[DFT-r2SCAN] VN in Fm-3m, under (001)[110] shear, all other stress components relaxed (remark: in r2SCAN the structure is unstable, or nearly so, even before it's strained; run without spin, though a magnetic state lies lower at the highest stress): distance between the V-N neighbours that the load stretches most (at 17.5% shear strain) = 2.099 Å, distance between the V-N neighbours that the load stretches most (at 21% shear strain) = 2.118 Å, distance between the V-N neighbours that the load stretches most (at 24.5% shear strain) = 2.141 Å, distance between the V-N neighbours that the load stretches most (at 28% shear strain) = 2.166 Å, distance between the V-N neighbours that the load stretches most (at 31.5% shear strain) = 2.198 Å, distance between the V-N neighbours that the load stretches most (at 35% shear strain) = 2.235 Å